First-principles data

## Ni4AlPSe4 (space group R3m)
r²SCAN+rVV10 results
atomic volume: 17.4 Å³/atom